First-principles data

Crystal & System & Theory & Remark & C_Q (e²qQ/h) of ¹⁷O [MHz] \\
\hline
amorphous InGaZnO₄ cooled from the melt at 270 K/ps & O atom (bonded to 1 Ga and 2 Zn at 1.89 to 1.96 Å), defect-free, quenched sample 6 & HSE06 on r2SCAN geometries & such values missed their lab check; a learned potential made the glass & 5.52 \\